Calculated properties

* ThS3 (P2_1/m, no. 11): rVV10 effective mass of electrons 0.65 m_e
* ordered Cd0.25Hg0.75Br2 (Pmm2, no. 25): DFT-LDA effective mass of electrons 0.21 m_e
* Al4In2PAs5 (Pm): r²SCAN effective mass of electrons 0.32 m_e
* SnSiGe2O8 (Pmmm): GGA-PBE effective mass of electrons 0.20 m_e
* α-PtO2 (P-3m1, no. 164): DFT-LDA effective mass of electrons 0.87 m_e
* Ba2ZrPbO6 (P4/mmm): GGA-PBEsol effective mass of electrons 0.20 m_e
* V3NbO10 (Amm2): GGA-PBE effective mass of electrons 1.46 m_e
* Bi2Te2S (R-3m, no. 166), two-dimensional crystal, 2-layer slab: PBE+D3(BJ) effective mass of electrons 0.08 m_e
* monoclinic InSe (C2/m, no. 12), two-dimensional crystal, 1-layer slab: r²SCAN+D3(BJ) effective mass of electrons 0.32 m_e
* ZnSiN2 (R3m, no. 160): optB88-vdW effective mass of electrons 0.24 m_e
* Ba3TaNbO8 (R3m): GGA-PBE effective mass of electrons 0.43 m_e
* ordered Cs0.5Rb0.5Cl (P4/mmm, no. 123): PBE+D3(BJ) effective mass of electrons 0.42 m_e
* InAlGa2O6 (R3, no. 146): DFT-LDA effective mass of electrons 0.24 m_e
* ZnAl2Se4 (C2): r²SCAN effective mass of electrons 0.21 m_e
* GeS2 (P42/nmc), sheet, 2 layers: PBE+D3(BJ) effective mass of electrons 0.26 m_e
* InAlGa2P4 (Cm, no. 8): WC effective mass of electrons 0.22 m_e